Computed values

[CCSD(T) with measured sublimation enthalpies] reaction MoOCl4(g) + 2 SiH4(g) → Mo(s) + 2 SiCl2(g) + 4 H2(g) + 1/2 O2(g): reaction enthalpy at 298 K = 1.60 eV
[ωB97M(2) with measured sublimation enthalpies] reaction Rh(CH2CHCHCH2)Cp(g) + 9/2 N2H4(g) → Rh(s) + 9 HCN(g) + 10 H2(g) (remark: the same calculation in ωB97M-V missed its lab check): reaction enthalpy at 298 K = 5.83 eV
[ωB97M-V with measured sublimation enthalpies] reaction Ru(C6H6)(tmm)(g) + 10/3 HCHO(g) → Ru(s) + 5 C2H2(g) + 10/3 CO(g) + 13/3 H2(g), tmm: trimethylenemethane (remark: this method missed its lab check): reaction enthalpy at 298 K = 8.82 eV
[ωB97M(2) with measured sublimation enthalpies] reaction Ir(MeCp)(chd)(g) + 3/16 chd(g) → Ir(s) + cyclo[C(CH2)CHCHCHCH](g) + C6H6(g) + 9/8 CH4(g), chd: 1,3-cyclohexadiene (remark: the same calculation in ωB97M-V missed its lab check): reaction enthalpy at 298 K = 0.60 eV